Computed values

LDA run on ordered Sn₀.₅Si₁.₅GeC in Cmm2 (remark: doubtful: it includes the strain energy of another functional's geometry) finished: E_f = 0.36 eV/atom
PBEsol run on spinel In₂CdSe₄ finished: E_f = -0.52 eV/atom
PBE+D3(BJ) run on ordered AlP₀.₂As₀.₄Sb₀.₄ in Cm (remark: doubtful: it includes the strain energy of another functional's geometry) finished: E_f = -0.28 eV/atom
LDA run on ordered Mg₀.₅Hg₀.₅O in Amm2 (remark: doubtful: it includes the strain energy of another functional's geometry) finished: E_f = -1.69 eV/atom